Simulation summary

* CaHfN₂ [No. 141]: TASK calculated electronic band gap 1.05 eV
* AuHf₂Ni₂ [No. 127]: HISS calculated electronic band gap 0.00 eV
* AlCo₄Fe₂Si [No. 129]: SevenNet-l3i5 (machine-learned potential) lowest zone-center optical phonon frequency (negative if imaginary) -75.38 cm⁻¹
* InO₄W [No. 164]: PBEsol mean atomic volume 18.2 Å³ per atom